{"formula": "pair of neutral He and Ga atoms in vacuum", "case": "lowest electronic state found, head-on collision, vs. center-of-mass energy", "xc": "scalar-relativistic MP2", "remark": "not checked against measurements", "distance of closest approach (at 1000 eV) [Å]": 0.2272, "distance of closest approach (at 3000 eV) [Å]": 0.128}
{"formula": "pair of neutral Li and B atoms in vacuum", "case": "lowest electronic state found, head-on collision, vs. center-of-mass energy", "xc": "scalar-relativistic Hartree-Fock", "remark": "not checked against measurements", "distance of closest approach (at 1 eV) [Å]": 1.494, "distance of closest approach (at 3 eV) [Å]": 1.283, "distance of closest approach (at 10 eV) [Å]": 0.956, "distance of closest approach (at 30 eV) [Å]": 0.644, "distance of closest approach (at 100 eV) [Å]": 0.4142, "distance of closest approach (at 300 eV) [Å]": 0.2538}
{"formula": "pair of neutral P and Ca atoms in vacuum", "case": "lowest electronic state found, head-on collision, vs. center-of-mass energy", "xc": "scalar-relativistic ωB97M-V", "remark": "not checked against measurements", "distance of closest approach (at 1 eV) [Å]": 1.922, "distance of closest approach (at 3 eV) [Å]": 1.769, "distance of closest approach (at 10 eV) [Å]": 1.504, "distance of closest approach (at 30 eV) [Å]": 1.226, "distance of closest approach (at 100 eV) [Å]": 0.954, "distance of closest approach (at 300 eV) [Å]": 0.685}
{"formula": "pair of neutral Be and Xe atoms in vacuum", "case": "lowest electronic state found, head-on collision, vs. center-of-mass energy", "xc": "scalar-relativistic Hartree-Fock", "remark": "not checked against measurements", "distance of closest approach (at 1000 eV) [Å]": 0.383, "distance of closest approach (at 3000 eV) [Å]": 0.2371}
{"formula": "an isolated pair of neutral He and Ge atoms", "case": "lowest electronic state found, head-on collision, by centre-of-mass energy", "xc": "scalar-relativistic MP2", "remark": "not checked against measurements", "distance of closest approach (at 1 eV) [Å]": 1.643, "distance of closest approach (at 3 eV) [Å]": 1.340, "distance of closest approach (at 10 eV) [Å]": 1.052, "distance of closest approach (at 30 eV) [Å]": 0.819, "distance of closest approach (at 100 eV) [Å]": 0.579, "distance of closest approach (at 300 eV) [Å]": 0.381}
{"formula": "pair of neutral Ne and Te atoms in vacuum", "case": "lowest electronic state found, head-on collision, vs. center-of-mass energy", "xc": "scalar-relativistic MP2", "remark": "not checked against measurements", "distance of closest approach (at 1 eV) [Å]": 2.280, "distance of closest approach (at 3 eV) [Å]": 1.879, "distance of closest approach (at 10 eV) [Å]": 1.498, "distance of closest approach (at 30 eV) [Å]": 1.235, "distance of closest approach (at 100 eV) [Å]": 0.976, "distance of closest approach (at 300 eV) [Å]": 0.739}
{"formula": "pair of neutral Li and Zn atoms in vacuum", "case": "lowest electronic state found, head-on collision, vs. center-of-mass energy", "xc": "scalar-relativistic LDA", "remark": "not checked against measurements", "distance of closest approach (at 1000 eV) [Å]": 0.266, "distance of closest approach (at 3000 eV) [Å]": 0.1575}
{"formula": "pair of neutral S and Y atoms in vacuum", "case": "lowest electronic state found, head-on collision, vs. center-of-mass energy", "xc": "scalar-relativistic r2SCAN", "remark": "not checked against measurements", "distance of closest approach (at 1 eV) [Å]": 1.718, "distance of closest approach (at 3 eV) [Å]": 1.665, "distance of closest approach (at 10 eV) [Å]": 1.533, "distance of closest approach (at 30 eV) [Å]": 1.321, "distance of closest approach (at 100 eV) [Å]": 1.041, "distance of closest approach (at 300 eV) [Å]": 0.782}
{"formula": "pair of neutral Co and Tc atoms in vacuum", "case": "lowest electronic state found, head-on collision, vs. center-of-mass energy", "xc": "scalar-relativistic Hartree-Fock", "remark": "not checked against measurements", "distance of closest approach (at 10 eV) [Å]": 1.659, "distance of closest approach (at 30 eV) [Å]": 1.296, "distance of closest approach (at 100 eV) [Å]": 1.019, "distance of closest approach (at 300 eV) [Å]": 0.802, "distance of closest approach (at 1000 eV) [Å]": 0.601, "distance of closest approach (at 3000 eV) [Å]": 0.423}
{"formula": "pair of neutral C and Zr atoms in vacuum", "case": "lowest electronic state found, head-on collision, vs. center-of-mass energy", "xc": "scalar-relativistic ωB97M-V", "remark": "not checked against measurements", "distance of closest approach (at 1000 eV) [Å]": 0.3971, "distance of closest approach (at 3000 eV) [Å]": 0.2515}
{"formula": "an isolated pair of neutral Mg and Nb atoms", "case": "lowest electronic state found, head-on collision, by centre-of-mass energy", "xc": "scalar-relativistic ωB97M-V", "remark": "not checked against measurements", "distance of closest approach (at 1 eV) [Å]": 2.157, "distance of closest approach (at 3 eV) [Å]": 1.922, "distance of closest approach (at 10 eV) [Å]": 1.598, "distance of closest approach (at 30 eV) [Å]": 1.300, "distance of closest approach (at 100 eV) [Å]": 0.993, "distance of closest approach (at 300 eV) [Å]": 0.719}
{"formula": "pair of neutral Si and P atoms in vacuum", "case": "lowest electronic state found, head-on collision, vs. center-of-mass energy", "xc": "scalar-relativistic LDA", "remark": "not checked against measurements", "distance of closest approach (at 1000 eV) [Å]": 0.404, "distance of closest approach (at 3000 eV) [Å]": 0.2444}
{"formula": "pair of neutral Li and Cs atoms in vacuum", "case": "lowest electronic state found, head-on collision, vs. center-of-mass energy", "xc": "scalar-relativistic CCSD(T)", "remark": "not checked against measurements", "distance of closest approach (at 10 eV) [Å]": 1.486, "distance of closest approach (at 30 eV) [Å]": 1.147, "distance of closest approach (at 100 eV) [Å]": 0.802, "distance of closest approach (at 300 eV) [Å]": 0.559, "distance of closest approach (at 1000 eV) [Å]": 0.3448, "distance of closest approach (at 3000 eV) [Å]": 0.2095}
{"formula": "an isolated pair of neutral Cd and I atoms", "case": "lowest electronic state found, head-on collision, by centre-of-mass energy", "xc": "scalar-relativistic Hartree-Fock", "remark": "not checked against measurements", "distance of closest approach (at 1 eV) [Å]": 2.181, "distance of closest approach (at 3 eV) [Å]": 2.045, "distance of closest approach (at 10 eV) [Å]": 1.810, "distance of closest approach (at 30 eV) [Å]": 1.545, "distance of closest approach (at 100 eV) [Å]": 1.250, "distance of closest approach (at 300 eV) [Å]": 1.000}
{"formula": "pair of neutral Ga and Cd atoms in vacuum", "case": "lowest electronic state found, head-on collision, vs. center-of-mass energy", "xc": "scalar-relativistic CCSD(T)", "remark": "not checked against measurements", "distance of closest approach (at 1 eV) [Å]": 2.154, "distance of closest approach (at 3 eV) [Å]": 1.933, "distance of closest approach (at 10 eV) [Å]": 1.650, "distance of closest approach (at 30 eV) [Å]": 1.388, "distance of closest approach (at 100 eV) [Å]": 1.116, "distance of closest approach (at 300 eV) [Å]": 0.878}
{"formula": "pair of neutral B and Cs atoms in vacuum", "case": "lowest electronic state found, head-on collision, vs. center-of-mass energy", "xc": "scalar-relativistic Hartree-Fock", "remark": "not checked against measurements; the basis may hold a barely bound electron too tightly", "distance of closest approach (at 1000 eV) [Å]": 0.4171}
{"formula": "pair of neutral Ru and Cd atoms in vacuum", "case": "lowest electronic state found, head-on collision, vs. center-of-mass energy", "xc": "scalar-relativistic Hartree-Fock", "remark": "not checked against measurements", "distance of closest approach (at 1000 eV) [Å]": 0.701, "distance of closest approach (at 3000 eV) [Å]": 0.502}
{"formula": "pair of neutral Cl and Y atoms in vacuum", "case": "lowest electronic state found, head-on collision, vs. center-of-mass energy", "xc": "scalar-relativistic PBE0", "remark": "not checked against measurements", "distance of closest approach (at 1000 eV) [Å]": 0.538, "distance of closest approach (at 3000 eV) [Å]": 0.3654}
{"formula": "pair of neutral Be and Ru atoms in vacuum", "case": "lowest electronic state found, head-on collision, vs. center-of-mass energy", "xc": "scalar-relativistic Hartree-Fock", "remark": "not checked against measurements", "distance of closest approach (at 1 eV) [Å]": 1.761, "distance of closest approach (at 3 eV) [Å]": 1.511, "distance of closest approach (at 10 eV) [Å]": 1.256, "distance of closest approach (at 30 eV) [Å]": 1.010, "distance of closest approach (at 100 eV) [Å]": 0.759, "distance of closest approach (at 300 eV) [Å]": 0.545}
{"formula": "an isolated pair of neutral Mn and Xe atoms", "case": "lowest electronic state found, head-on collision, by centre-of-mass energy", "xc": "scalar-relativistic Hartree-Fock", "remark": "not checked against measurements", "distance of closest approach (at 1000 eV) [Å]": 0.623, "distance of closest approach (at 3000 eV) [Å]": 0.4447}
{"formula": "pair of neutral Be and Cs atoms in vacuum", "case": "lowest electronic state found, head-on collision, vs. center-of-mass energy", "xc": "scalar-relativistic LDA", "remark": "not checked against measurements", "distance of closest approach (at 1 eV) [Å]": 2.312, "distance of closest approach (at 3 eV) [Å]": 1.936, "distance of closest approach (at 10 eV) [Å]": 1.502, "distance of closest approach (at 30 eV) [Å]": 1.192, "distance of closest approach (at 100 eV) [Å]": 0.856, "distance of closest approach (at 300 eV) [Å]": 0.604}
{"formula": "an isolated pair of neutral S and Ag atoms", "case": "lowest electronic state found, head-on collision, by centre-of-mass energy", "xc": "scalar-relativistic LDA", "remark": "not checked against measurements", "distance of closest approach (at 1000 eV) [Å]": 0.555, "distance of closest approach (at 3000 eV) [Å]": 0.379}
{"formula": "an isolated pair of neutral B and Sr atoms", "case": "lowest electronic state found, head-on collision, by centre-of-mass energy", "xc": "scalar-relativistic ωB97M-V", "remark": "not checked against measurements", "distance of closest approach (at 1 eV) [Å]": 1.944, "distance of closest approach (at 3 eV) [Å]": 1.730, "distance of closest approach (at 10 eV) [Å]": 1.368, "distance of closest approach (at 30 eV) [Å]": 1.087, "distance of closest approach (at 100 eV) [Å]": 0.816, "distance of closest approach (at 300 eV) [Å]": 0.576}
{"formula": "pair of neutral Ge and Pd atoms in vacuum", "case": "lowest electronic state found, head-on collision, vs. center-of-mass energy", "xc": "scalar-relativistic Hartree-Fock", "remark": "not checked against measurements", "distance of closest approach (at 1000 eV) [Å]": 0.627, "distance of closest approach (at 3000 eV) [Å]": 0.4545}